First-principles data

| crystal | symmetry | theory | lattice parameter a [Å] | lattice constant b [Å] | lattice parameter c [Å] | interaxial angle β [degrees] |
|---|---|---|---|---|---|---|
| CsBa2SnS4Cl | P21/c | BLYP | 10.218 | 9.230 | 13.143 | 91.43 |